{"compound": "junction between BaHfxTi1−xO3 (x = 0.75) and BaSnxGe1−xO3 (x = 0.75) (substrate: BaSn0.75Ge0.25O3(001))", "method": "a dielectric-dependent hybrid+SOC", "valence-band edge of BaHf0.75Ti0.25O3 above that of BaSn0.75Ge0.25O3 [eV]": 0.0180, "computed E_g(BaHf0.75Ti0.25O3) [eV]": 4.50, "computed E_g(BaSn0.75Ge0.25O3) [eV]": 2.53}
{"compound": "junction between GaAs1−xSbx (x = 0.0625) and Ge (substrate: Ge(110))", "method": "HSE06+SOC", "valence-band edge of GaAs0.9375Sb0.0625 above that of Ge [eV]": -0.463, "computed E_g(GaAs0.9375Sb0.0625) [eV]": 1.15, "computed E_g(Ge) [eV]": 0.716}
{"compound": "junction between β-Al0.5In0.25Ga1.25O3 and β-Ga2O3 (substrate: β-Ga2O3(001))", "method": "a dielectric-dependent hybrid+SOC", "remark": "this method failed a lab check: barrier for holes", "valence-band edge of β-Al0.5In0.25Ga1.25O3 above that of β-Ga2O3 [eV]": 0.0669}
{"compound": "junction between β-Ga2O3 and β-Al0.25In0.5Ga1.25O3 (substrate: β-Ga2O3(010))", "method": "a dielectric-dependent hybrid+SOC", "remark": "this method failed a lab check: barrier for holes", "valence-band edge of β-Ga2O3 above that of β-Al0.25In0.5Ga1.25O3 [eV]": -0.153}
{"compound": "junction between β-(AlxIn1−x)2O3 (x = 0.75) and β-Ga2O3 (substrate: β-Ga2O3(−201))", "method": "a dielectric-dependent hybrid+SOC", "remark": "this method failed a lab check: barrier for holes", "valence-band edge of β-Al1.5In0.5O3 above that of β-Ga2O3 [eV]": -0.0474}
{"compound": "Hg0.4375Mg0.5625S/GaAs on Ge(110)", "method": "HSE06+SOC", "valence-band edge of Hg0.4375Mg0.5625S above that of GaAs [eV]": -1.39, "computed E_g(Hg0.4375Mg0.5625S) [eV]": 2.21, "computed E_g(GaAs) [eV]": 1.31}
{"compound": "junction between β-Al0.25In0.25Ga1.5O3 and β-(AlxGa1−x)2O3 (x = 0.25) (substrate: β-Al0.25In0.25Ga1.5O3(−201))", "method": "a dielectric-dependent hybrid+SOC", "remark": "this method failed a lab check: barrier for holes", "valence-band edge of β-Al0.25In0.25Ga1.5O3 above that of β-Al0.5Ga1.5O3 [eV]": 0.0536}
{"compound": "junction between CdSe and AlAs1−xSbx (x = 0.6875) (substrate: InAs(110))", "method": "HSE06+SOC", "valence-band edge of CdSe above that of AlAs0.3125Sb0.6875 [eV]": -1.08, "computed E_g(CdSe) [eV]": 1.38, "computed E_g(AlAs0.3125Sb0.6875) [eV]": 1.48}
{"compound": "junction between β-(AlxGa1−x)2O3 (x = 0.375) and β-AlInxGa1−xO3 (x = 0.5) (substrate: β-Al0.75Ga1.25O3(010))", "method": "a dielectric-dependent hybrid+SOC", "remark": "this method failed a lab check: barrier for holes", "valence-band edge of β-Al0.75Ga1.25O3 above that of β-AlIn0.5Ga0.5O3 [eV]": 0.111}
{"compound": "junction between GaAs and MgS (substrate: GaAs(110))", "method": "HSE06+SOC", "valence-band edge of GaAs above that of MgS [eV]": 2.69, "computed E_g(GaAs) [eV]": 1.30, "computed E_g(MgS) [eV]": 4.53}
{"compound": "junction between BiInO3 and BaxCa1−xSnO3 (x = 0.5) (substrate: PbHfO3(001))", "method": "a dielectric-dependent hybrid+SOC", "valence-band edge of BiInO3 above that of Ba0.5Ca0.5SnO3 [eV]": 1.43, "computed E_g(BiInO3) [eV]": 3.41, "computed E_g(Ba0.5Ca0.5SnO3) [eV]": 3.78}
{"compound": "β-In0.25Ga1.75O3/β-Al1.25Ga0.75O3 on β-Ga2O3(010)", "method": "a dielectric-dependent hybrid+SOC", "remark": "this method failed a lab check: barrier for holes", "valence-band edge of β-In0.25Ga1.75O3 above that of β-Al1.25Ga0.75O3 [eV]": 0.0318}
{"compound": "junction between ZnO and Mg0.125Cd0.1875Zn0.6875O (substrate: ZnO(0001))", "method": "HSE06+SOC", "remark": "this method failed a lab check: barrier for holes", "valence-band edge of ZnO above that of Mg0.125Cd0.1875Zn0.6875O [eV]": 0.0681}
{"compound": "junction between Ge and GaAs1−xSbx (x = 0.0625) (substrate: GaAs(110))", "method": "HSE06+SOC", "valence-band edge of Ge above that of GaAs0.9375Sb0.0625 [eV]": 0.464, "computed E_g(Ge) [eV]": 0.711, "computed E_g(GaAs0.9375Sb0.0625) [eV]": 1.15}
{"compound": "junction between β-(AlxGa1−x)2O3 (x = 0.75) and β-(AlxGa1−x)2O3 (x = 0.375) (substrate: β-Al1.25Ga0.75O3(010))", "method": "a dielectric-dependent hybrid+SOC", "remark": "this method failed a lab check: barrier for holes", "valence-band edge of β-Al1.5Ga0.5O3 above that of β-Al0.75Ga1.25O3 [eV]": -0.147}
{"compound": "PbZr0.75Ge0.25O3/La0.5Y0.5LuO3 on SrZr0.25Sn0.75O3(001)", "method": "a dielectric-dependent hybrid+SOC", "valence-band edge of PbZr0.75Ge0.25O3 above that of La0.5Y0.5LuO3 [eV]": 0.109, "computed E_g(PbZr0.75Ge0.25O3) [eV]": 3.13, "computed E_g(La0.5Y0.5LuO3) [eV]": 6.44}
{"compound": "junction between KTaO3 and KTaxNb1−xO3 (x = 0.75) (substrate: SrTiO3(001))", "method": "a dielectric-dependent hybrid+SOC", "valence-band edge of KTaO3 above that of KTa0.75Nb0.25O3 [eV]": -0.0559, "computed E_g(KTaO3) [eV]": 3.85, "computed E_g(KTa0.75Nb0.25O3) [eV]": 3.55}
{"compound": "junction between InSb and CdTe (substrate: InSb(110))", "method": "HSE06+SOC", "valence-band edge of InSb above that of CdTe [eV]": 0.708, "computed E_g(InSb) [eV]": 0.0771, "computed E_g(CdTe) [eV]": 1.27, "experimental value": "the interface of InSb with CdTe: valence band offset = 0.87 eV (in size)"}
{"compound": "junction between InP and ZnxMg1−xSe (x = 0.0625) (substrate: ZnSe0.3125Te0.6875(110))", "method": "HSE06+SOC", "valence-band edge of InP above that of Zn0.0625Mg0.9375Se [eV]": 1.35, "computed E_g(InP) [eV]": 1.23, "computed E_g(Zn0.0625Mg0.9375Se) [eV]": 3.35}
{"compound": "junction between β-(AlxGa1−x)2O3 (x = 0.125) and β-AlGaO3 (substrate: β-Al0.25Ga1.75O3(−201))", "method": "a dielectric-dependent hybrid+SOC", "remark": "this method failed a lab check: barrier for holes", "valence-band edge of β-Al0.25Ga1.75O3 above that of β-AlGaO3 [eV]": 0.126}
{"compound": "In0.1875Al0.5Ga0.3125N/In0.125Ga0.875N on ZnO(0001)", "method": "HSE06+SOC", "remark": "this method failed a lab check: barrier for holes", "valence-band edge of In0.1875Al0.5Ga0.3125N above that of In0.125Ga0.875N [eV]": -0.284}
{"compound": "junction between MgTe and InSb (substrate: MgTe(110))", "method": "HSE06+SOC", "valence-band edge of MgTe above that of InSb [eV]": -1.63, "computed E_g(MgTe) [eV]": 3.01, "computed E_g(InSb) [eV]": 0.115}
{"compound": "junction between CdSe and InAs (substrate: InAs(110))", "method": "HSE06+SOC", "valence-band edge of CdSe above that of InAs [eV]": -0.801, "computed E_g(CdSe) [eV]": 1.38, "computed E_g(InAs) [eV]": 0.300}
{"compound": "junction between In0.75Al0.25As0.3125P0.125Sb0.5625 and Hg0.3125Mg0.6875Se0.1875Te0.8125 (substrate: MgSe0.1875Te0.8125(110))", "method": "HSE06+SOC", "valence-band edge of In0.75Al0.25As0.3125P0.125Sb0.5625 above that of Hg0.3125Mg0.6875Se0.1875Te0.8125 [eV]": 0.809, "computed E_g(In0.75Al0.25As0.3125P0.125Sb0.5625) [eV]": 0.211, "computed E_g(Hg0.3125Mg0.6875Se0.1875Te0.8125) [eV]": 1.58}
{"compound": "K0.5Na0.5TaO3/Ba0.5Ca0.5TiO3 on Ba0.5Ca0.5TiO3(001)", "method": "a dielectric-dependent hybrid+SOC", "valence-band edge of K0.5Na0.5TaO3 above that of Ba0.5Ca0.5TiO3 [eV]": -0.422, "computed E_g(K0.5Na0.5TaO3) [eV]": 4.01, "computed E_g(Ba0.5Ca0.5TiO3) [eV]": 3.39}
{"compound": "junction between BaHfxTi1−xO3 (x = 0.75) and YInO3 (substrate: PbZr0.5Hf0.5O3(001))", "method": "a dielectric-dependent hybrid+SOC", "valence-band edge of BaHf0.75Ti0.25O3 above that of YInO3 [eV]": -0.142, "computed E_g(BaHf0.75Ti0.25O3) [eV]": 4.43, "computed E_g(YInO3) [eV]": 4.59}
{"compound": "junction between AlxGa1−xN (x = 0.4375) and GaN (substrate: GaN(0001))", "method": "HSE06+SOC", "remark": "this method failed a lab check: barrier for holes", "valence-band edge of Al0.4375Ga0.5625N above that of GaN [eV]": -0.286}
{"compound": "junction between Ge and GaAs (substrate: GaAs(110))", "method": "HSE06+SOC", "valence-band edge of Ge above that of GaAs [eV]": 0.583, "computed E_g(Ge) [eV]": 0.711, "computed E_g(GaAs) [eV]": 1.30, "experimental value": "the interface of Ge with GaAs: valence band offset = 0.49 eV (in size, average over several faces, amorphous and crystalline Ge, photoemission)"}
{"compound": "junction between Ge and AlAs1−xPx (x = 0.125) (substrate: Ge(110))", "method": "HSE06+SOC", "valence-band edge of Ge above that of AlAs0.875P0.125 [eV]": 1.31, "computed E_g(Ge) [eV]": 0.716, "computed E_g(AlAs0.875P0.125) [eV]": 1.99}
{"compound": "β-Al0.75In0.25GaO3/β-Al0.5In0.5GaO3 on β-AlIn0.5Ga0.5O3(010)", "method": "a dielectric-dependent hybrid+SOC", "remark": "this method failed a lab check: barrier for holes", "valence-band edge of β-Al0.75In0.25GaO3 above that of β-Al0.5In0.5GaO3 [eV]": -0.198}
{"compound": "junction between CdS1−xSex (x = 0.8125) and InAs0.5625P0.1875Sb0.25 (substrate: GaSb(110))", "method": "HSE06+SOC", "valence-band edge of CdS0.1875Se0.8125 above that of InAs0.5625P0.1875Sb0.25 [eV]": -1.13, "computed E_g(CdS0.1875Se0.8125) [eV]": 1.44, "computed E_g(InAs0.5625P0.1875Sb0.25) [eV]": 0.201}
{"compound": "SrGeO3/SrTiO3 on SrTi0.5Ge0.5O3(001)", "method": "a dielectric-dependent hybrid+SOC", "valence-band edge of SrGeO3 above that of SrTiO3 [eV]": -0.138, "computed E_g(SrGeO3) [eV]": 2.36, "computed E_g(SrTiO3) [eV]": 3.55}